Computed values

Q: What does DFT (LDA) give for monolayer In2Se3 with the α-In2Se3-type structure (at -1% biaxial strain, in a form with sixfold metals and the middle anion centred (AbCaB), on the polar form's lattice) (remark: not checked against measurements)?
A: The total-energy difference E − E(polar) is 8.08 meV per 5-atom cell.

Task: estimate the DFT (LDA) result for a 2D Ga2Se3 monolayer of the α-In2Se3 structure type (at -4% biaxial strain, in a form with sixfold metals and the middle anion moved towards a lower metal, on the polar form's lattice) (remark: not checked against measurements; the gap closes away from the polar form, so it's sensitive to the k-mesh).
Answer: total-energy difference E − E(polar) 33.94 meV per 5-atom cell